First-principles data

Within DFT (PBEsol), randomly placed Ni atoms on Si sites in Ni2Si (Pnma) (3.1 per 100 lattice sites, or 9% of the Si sites) is found to have a typical nearest-neighbor distance d(Si–Si) of 3.10 Å, a typical d_NN(Si→Ni) of 2.28 Å and a typical nearest-neighbor distance d(Ni–Ni) of 2.49 Å.
A Be dopant on an Al site in zinc-blende aluminum monophosphide (#216) (q = -1, no scattering by free electrons or holes) was studied in HSE06 (partly with r²SCAN force constants) + T-matrix and Boltzmann transport (remark: the same calculation in r2SCAN missed its lab check on dopants that give free carriers; the defect's scattering is probably a little low), where its defect concentration at which κ_latt(300 K) is 10% below its defect-free value equals 3.3e+19 cm⁻³ and its defect concentration at which κ_latt(300 K) is 50% below its defect-free value equals 6e+20 cm⁻³.
Within r²SCAN ΔSCF on HSE06 geometries, a Zn atom (bonded to 4 O at 1.94 to 2.04 Å; 2.3 Å into the amorphous In3GaZn2O8 from the interface) in a stack of amorphous In3GaZn2O8 capped with amorphous HfO2 (remark: atoms' shifts narrowly missed their lab check; one small model of the interface) is found to have a Zn 2p CLS vs. mean BE inside a-In3GaZn2O8 of 0.20 eV.
An In atom (bonded to 5 O; 3.24 Å from the defect) at interstitial H (charge -1; as H on metal; nearest metals In at 1.9 Å, In at 2.1 Å, In at 2.9 Å, In at 3.2 Å and In at 3.7 Å) in amorphous InGaZnO_x (In/Ga/Zn molar ratio 3/1/1) was studied in HSE06 on r²SCAN geometries (remark: such values missed their lab check, which had only other elements; a learned potential made the glass; usually not the lowest form at this charge; includes a lasting rearrangement of the glass), where its nuclear quadrupole interaction constant C_Q(¹¹⁵In) equals -350 MHz.